First-principles data

| Formula | Symmetry | Functional | Remark | Magnetic moment per atom [μB per atom] |
|---|---|---|---|---|
| PRhRu | Pnma | r²SCAN | - | 0.00 |
| GaNb₅Sn₂ | I4/mcm | r²SCAN | - | 0.00 |
| Ni₂P₂Tm | I4/mmm | r²SCAN | 4f moments left out | 0.00 |
| defect chalcopyrite zinc gallium selenide | I4̄ | HSE06+D3 | - | 0.00 |
| Ge₂InLa₂ | P4/mbm | GGA-PBE | - | 0.00 |
| antiperovskite CInLa₃ | - | r²SCAN | - | 0.00 |
| CeGa₂Pt | Cmcm | r²SCAN | - | 0.00 |
| GeIMgY | P3m1 | r²SCAN | - | 0.00 |
| Rh₃Sb₂Te₆ | R3̄ | r²SCAN | - | 0.00 |
| chalcopyrite copper aluminum disulfide | I4̄2d | HSE | - | 0.00 |
| AuSe | P2/m | r2SCAN+D4 | - | 0.00 |
| CsH₂Li | Pmna | r²SCAN | - | 0.00 |
| Cu₂NpSi₂ | I4/mmm | r²SCAN | the magnetic order is undecided | 0.00 |
| ScTaC2 | R-3m | r²SCAN | - | 0.00 |
| CoFeP₄ | P2/m | r²SCAN | the magnetic order is undecided | 0.17 |
| monoclinic gallium telluride | - | r2SCAN+rVV10 | - | 0.00 |
| BaMgSi₂Sr | Amm2 | r²SCAN | - | 0.00 |
| Rb₂ZrF₆ (rubidium hexafluorozirconate) | Cmcm | r²SCAN | - | 0.00 |
| MgNi₄Yb | F4̄3m | r2SCAN+rVV10 | - | 0.24 |
| Ga₂I₃ | P2₁/c | r2SCAN+rVV10 | - | 0.00 |
| IInO₅ | C2/c | HSE06+D3 | - | 0.00 |
| STeTh | Pnma | r2SCAN+rVV10 | - | 0.00 |
| As₂Mn₃SiZr₃ | P6̄2m | r²SCAN | the magnetic order is undecided | 0.94 |
| Ca₂N₃P | Cmce | r²SCAN | - | 0.00 |
| NTlZr₂ MAX phase | - | r2SCAN+rVV10 | - | 0.00 |
| C15 Mg₂Th | - | r²SCAN | - | 0.00 |
| UAl₄ (uranium tetraaluminide) | Cmmm | r²SCAN | - | 0.00 |
| Ba2CuAu | Amm2 | GGA-PBE | - | 0.00 |
| ScNi3 | Pm-3m | r²SCAN | - | 0.15 |
| BPt₃Tc | P3m1 | r²SCAN | - | 0.00 |
| YbPdBi | F-43m | r2SCAN+rVV10 | the magnetic order is undecided | 0.15 |
| AsGe₉ | P3m1 | GGA-PBEsol | - | 0.00 |